Within PET-OMAD-S (machine-learned potential), Cs2AuPI6 [P4/mmm] is found to have a volume of 36.6 Å³/atom.